Computed values

gamma-Ni / PBE / total magnetic moment per atom 0.66 μB/atom [experimental value: saturation moment per atom = 0.6 μB (fcc)]
Co₃NiPt₄ (Im3̄m) / BLYP / total magnetic moment per atom 1.01 μB/atom
SrSc2NiO5 (I4/mcm) / r2SCAN / total magnetic moment per atom 0.22 μB/atom
Ti₂NbVSe₈ (Pmmm) / r2SCAN / total magnetic moment per atom 0.13 μB/atom
MnNbSi₂ (P2₁) / PBEsol / total magnetic moment per atom 0.26 μB/atom
BiRuFe₂O₆ (R3) / PBE / total magnetic moment per atom 0.10 μB/atom
MoTaS₃Se (P6̄m2), fixed MoReS₃Se cell / SCAN / total magnetic moment per atom 0.12 μB/atom
NaNiMo₂O₈ (P2/c) / r2SCAN / total magnetic moment per atom 0.25 μB/atom
NaMgNdHg (F4̄3m), under uniaxial strain of +2% in the [001] direction, other dimensions fixed / PBE (remark: not the ground state) / total magnetic moment per atom 0.99 μB/atom
SrYCoO₄ (Cmcm), Amm2 atomic arrangement with 78% mixed pairs / PBEsol / total magnetic moment per atom 0.12 μB/atom
VSe (R3̄m) / WC / total magnetic moment per atom 0.00 μB/atom
Fe₃Pt₃PdNi₅ (Pm), under uniaxial strain of +1.5% in the [100] direction, other dimensions fixed / r2SCAN / total magnetic moment per atom 1.29 μB/atom
PtPdNi₂ (C2/m), +1% uniaxial strain parallel to [100] / PBEsol / total magnetic moment per atom 0.50 μB/atom
TiCo (Pm3̄m) / PBE (remark: not the ground state; doubtful) / total magnetic moment per atom 0.43 μB/atom
Mn2Co4GaPb (R-3m) / LDA / total magnetic moment per atom 1.16 μB/atom
AgCrSSe (R3m) / PBEsol+U / total magnetic moment per atom 0.75 μB/atom
Mn₆AlGaC₂ (Fm3̄m), +1.6% uniaxial strain parallel to [111] / PBE / total magnetic moment per atom 0.79 μB/atom
Fe₇Co₄Ni₃ (P4/mmm) / PBEsol / total magnetic moment per atom 1.99 μB/atom
bixbyite-type V₂O₃ / r2SCAN / total magnetic moment per atom 0.80 μB/atom
MnFeNi₆ (Fm3̄m) / r2SCAN / total magnetic moment per atom 1.35 μB/atom
Fe₂PtNi (Cmmm) / PBE / total magnetic moment per atom 1.59 μB/atom
MoOS (F4̄3m) / PBE / total magnetic moment per atom 0.67 μB/atom
Co5Pd3Ga2Ge2 (Pmm2), at 4.5 GPa / RPBE / total magnetic moment per atom 0.29 μB/atom
L12 Fe₃Pd (Pm3̄m) / LDA / total magnetic moment per atom 1.40 μB/atom